Simulation summary

We ran GGA-PBEsol on F5 In1 Ti1 (Imm2, No. 44) (remark: without LO-TO splitting) and found that its highest-frequency Γ mode without LO–TO splitting is 588 1/cm.
When Ag1 Ga1 Ge1 Se4 (I-4, No. 82) is calculated with vdW-DF-C09, the directional harmonic mean hole mass ⟨1/m<sub>h</sub>*⟩⁻¹ is 0.230 m_e.
We ran HISS on Sr2NiCuSb2 (P-6m2) and found that its elastic stiffness constant C<sub>33</sub> is 81.16 GPa, its elastic stiffness constant C<sub>44</sub> is 30.50 GPa, its polycrystalline Poisson's ratio ν (Hill average) is 0.282, its polycrystalline longitudinal sound velocity is 4.040 km/s, its transverse wave speed c<sub>T</sub> in a polycrystalline solid is 2.226 km/s and its θ<sub>D</sub> from elastic constants is 250.3 K.
We ran r2SCAN+SOC on Hf1 N6 Ta5 (P-6m2, No. 187) and found that its heat of formation is -1.32 eV per atom.
We ran PBEsol+D3(BJ) on H4 K1 Mg1 Rb1 (I4mm, No. 107) and found that its average electron effective mass is 0.43 m_e.
When Ca2 Mg1 O3 (P-3m1, No. 164) is calculated with DFT-LDA, the lowest optical phonon frequency at Γ (imaginary shown as negative) is 172.1 1/cm, the relative permittivity ε<sub>r</sub> (electronic contribution, averaged over directions) is 3.751, the n<sub>∞</sub> (orientational average) is 1.937 and the optical birefringence (extraordinary minus ordinary) is -0.004.
When Ag1 Rb1 S2 Zn1 (C2/c, No. 15) is calculated with PBEsol+D3(BJ), the V/N is 22.4 Å^3/atom.
When C2 Nb4 S1 Se1 Te2 (Cm, No. 8) is calculated with HSE06+D3(BJ), the electronic density of states near the Fermi level (within about 0.4 eV) is 0.166 states/eV per atom and the excess enthalpy over a mechanical mixture of P3m1 Nb<sub>2</sub>CSTe and P3m1 Nb<sub>2</sub>CSeTe is 1.222 meV/atom.